Calculated properties

At the r²SCAN+rVV10 level, a dilute Ru solute in 2H graphite (C) (remark: it replaces C) shows a heat of solution ΔH_sol from the pure element of 5.31 eV, a ΔH_sol at saturation of 5.31 eV and a volume change ΔV of 5.5 Å³ per solute atom.
According to r2SCAN meta-GGA, a dilute Ni solute in orthorhombic Mo₂C (remark: it replaces Mo; with a chemical potential of -0.08 eV for the replaced atom) has a heat of solution ΔH_sol from the pure element of 1.02 eV.
According to r2SCAN meta-GGA, a dilute As solute in C40 NbSi₂ (remark: it replaces Si; with a chemical potential of -0.3 eV for the replaced atom) has a heat of solution ΔH_sol from the pure element of 0.03 eV.
According to r2SCAN meta-GGA, a dilute V solute in BaAu3Ge in P4/nmm (remark: it replaces Au; with a chemical potential of -0.32 eV for the replaced atom) has a heat of solution ΔH_sol from the pure element of 0.43 eV.
According to r2SCAN meta-GGA, a dilute Si solute in Y₅Ru₂ in C2/c (remark: it replaces Ru; with a chemical potential of -0.91 eV for the replaced atom) has a heat of solution ΔH_sol from the pure element of -1.46 eV.
According to r2SCAN meta-GGA, a dilute Si solute in CoRu₇ in P6̄m2 (remark: it replaces Ru; with a chemical potential of 0.0 eV for the replaced atom) has a heat of solution ΔH_sol from the pure element of -0.79 eV.
According to r2SCAN meta-GGA, a dilute boron-for-germanium substitution (B(Ge)) in Cu3Au-type Mn₃Ge (remark: with a chemical potential of -0.48 eV for the replaced atom) has a heat of solution ΔH_sol from the pure element of 1.35 eV.
At the r2SCAN meta-GGA level, a dilute Cu solute in AlB2-type HfB₂ in P6/mmm (remark: it replaces B; with a chemical potential of -1.6 eV for the replaced atom) shows a heat of solution ΔH_sol from the pure element of 0.87 eV.
According to r2SCAN meta-GGA, a dilute Nb solute in YZnSn₂ in P4/nmm (remark: it replaces Y; with a chemical potential of -1.97 eV for the replaced atom) has a heat of solution ΔH_sol from the pure element of 0.27 eV.
According to r2SCAN meta-GGA, a dilute S solute in hexagonal Mn3Sn in P63/mmc (remark: it replaces Mn; with a chemical potential of 0.0 eV for the replaced atom) has a heat of solution ΔH_sol from the pure element of -0.51 eV.
At the r2SCAN meta-GGA level, a dilute Mn solute in Ti₇TaN₈ in Fm3̄m (remark: it replaces Ta; with a chemical potential of -1.56 eV for the replaced atom) shows a heat of solution ΔH_sol from the pure element of -0.42 eV.
According to r2SCAN meta-GGA, a dilute Au solute in Rh₂Al₅ in P6₃/mmc (remark: it replaces Rh; with a chemical potential of -2.72 eV for the replaced atom) has a heat of solution ΔH_sol from the pure element of -0.55 eV.
According to r2SCAN meta-GGA, a dilute Co solute in Ba₄Rh₃NbO₁₂ in R3̄m (remark: it replaces Rh; with a chemical potential of -1.62 eV for the replaced atom) has a heat of solution ΔH_sol from the pure element of -2.60 eV.
At the r2SCAN meta-GGA level, a dilute oxygen-for-nitrogen substitution (O(N)) in AlTiN₂ in P4/mmm (remark: with a chemical potential of -2.84 eV for the replaced atom) shows a heat of solution ΔH_sol from the pure element of -4.21 eV.
At the r2SCAN meta-GGA level, a dilute Au solute in Mo₃Al₂C in P4₁32 (remark: it replaces Al; with a chemical potential of -0.44 eV for the replaced atom) shows a heat of solution ΔH_sol from the pure element of -0.63 eV.
According to r2SCAN meta-GGA, a dilute Mo solute in D023-ZrGa₃ in I4/mmm (remark: it replaces Zr; with a chemical potential of -2.09 eV for the replaced atom) has a heat of solution ΔH_sol from the pure element of 0.33 eV.